Computed values

PtAu2AgIn2 (space group R3m) | MS-B86bl | computed energy band gap: 0.00 eV